Computed values

ωB97M-V//PBE0-D3(BJ) predicts that the gas-phase reaction BiCl3 → BiCl2 + Cl (remark: not checked against measurements) has a bond dissociation enthalpy at 298 K of 295.3 kJ/mol, a Gibbs energy of reaction at 298 K and 1 bar of 255 kJ/mol, a Gibbs energy of reaction at 500 K and 1 bar of 227 kJ/mol and a Gibbs energy of reaction at 700 K and 1 bar of 199 kJ/mol.

ωB97M-V//PBE0-D3(BJ) predicts that the gas-phase reaction SnMeCl3 → SnCl3 + Me has a bond dissociation enthalpy at 298 K of 286.6 kJ/mol, a Gibbs energy of reaction at 298 K and 1 bar of 240 kJ/mol, a Gibbs energy of reaction at 500 K and 1 bar of 207 kJ/mol and a Gibbs energy of reaction at 700 K and 1 bar of 174 kJ/mol.

r²SCAN-D4//PBE0-D3(BJ) gives the gas-phase reaction MoCl5(NCO) → MoCl5 + NCO (remark: not checked against measurements) a bond dissociation enthalpy at 298 K of 195.0 kJ/mol.

r²SCAN-D4//PBE0-D3(BJ) predicts that the gas-phase reaction Sn(CH2Ph)Cl3 → SnCl3 + CH2Ph has a bond dissociation enthalpy at 298 K of 202.2 kJ/mol.

r²SCAN-D4//PBE0-D3(BJ) predicts that the gas-phase reaction AlH2(OH) → AlH(OH) + H (remark: not checked against measurements) has a bond dissociation enthalpy at 298 K of 335.5 kJ/mol.

PBE0-D3(BJ) predicts that the gas-phase reaction In(tBu)Cl2 → InCl2 + tBu (remark: not checked against measurements) has a bond dissociation enthalpy at 298 K of 202.5 kJ/mol and a reaction entropy at 298 K and 1 bar of 182 J/(mol K).

CCSD(T)//PBE0-D3(BJ) predicts that the gas-phase reaction Si(SiH3)F3 → Si(SiH3)F2 + F has a bond dissociation enthalpy at 298 K of 668.6 kJ/mol.

r²SCAN-D4//PBE0-D3(BJ) predicts that the gas-phase reaction Sn(SiH3)Cl3 → SnCl3 + SiH3 has a bond dissociation enthalpy at 298 K of 244.7 kJ/mol.

ωB97M-V//PBE0-D3(BJ) gives the gas-phase reaction TaF5(PH3) → TaF5 + PH3 (remark: not checked against measurements) a bond dissociation enthalpy at 298 K of 54.5 kJ/mol, a Gibbs energy of reaction at 298 K and 1 bar of 19 kJ/mol, a Gibbs energy of reaction at 500 K and 1 bar of -7 kJ/mol and a Gibbs energy of reaction at 700 K and 1 bar of -32 kJ/mol.

PBE0-D3(BJ) predicts that the gas-phase reaction SnH2(CO) → SnH2 + CO (remark: not checked against measurements) has a bond dissociation enthalpy at 298 K of 56.9 kJ/mol and a reaction entropy at 298 K and 1 bar of 122 J/(mol K).

ωB97M-V//PBE0-D3(BJ) predicts that the gas-phase reaction FeCpEt(CO)2 → FeCpEt(CO) + CO (remark: this method missed its lab check; a ground state's spin is unsure) has a bond dissociation enthalpy at 298 K of 111.0 kJ/mol, a Gibbs energy of reaction at 298 K and 1 bar of 67 kJ/mol, a Gibbs energy of reaction at 500 K and 1 bar of 36 kJ/mol and a Gibbs energy of reaction at 700 K and 1 bar of 5 kJ/mol.

ωB97M(2)//PBE0-D3(BJ) gives the gas-phase reaction Nb(vinyl)F4 → NbF4 + vinyl (remark: not checked against measurements) a bond dissociation enthalpy at 298 K of 271.1 kJ/mol.

PBE0-D3(BJ) gives the gas-phase reaction SiCl3(Me-amd) → SiCl3 + Me-amd (Me-amd: N,N'-dimethylacetamidinato) (remark: not checked against measurements) a bond dissociation enthalpy at 298 K of 406.7 kJ/mol and a reaction entropy at 298 K and 1 bar of 200 J/(mol K).

ωB97M(2)//PBE0-D3(BJ) gives the gas-phase reaction Si(OMe)3(SMe) → Si(OMe)3 + SMe (remark: not checked against measurements) a bond dissociation enthalpy at 298 K of 392.8 kJ/mol.

ωB97M-V//PBE0-D3(BJ) gives the gas-phase reaction BFCl2 → BCl2 + F (remark: not checked against measurements) a bond dissociation enthalpy at 298 K of 695.8 kJ/mol, a Gibbs energy of reaction at 298 K and 1 bar of 654 kJ/mol, a Gibbs energy of reaction at 500 K and 1 bar of 625 kJ/mol and a Gibbs energy of reaction at 700 K and 1 bar of 595 kJ/mol.

PBE0-D3(BJ) gives the gas-phase reaction Cu(iPr-amd)2 → Cu(iPr-amd) + iPr-amd (iPr-amd: N,N'-diisopropylacetamidinato) (remark: not checked against measurements) a bond dissociation enthalpy at 298 K of 275.6 kJ/mol and a reaction entropy at 298 K and 1 bar of 218 J/(mol K).